Computed values

We ran GGA-PBEsol on the sodium tantalum bismuth sulfide Na2TaBiS6 (space group R-3, #148) and found that its formation energy per atom is -0.57 eV per atom.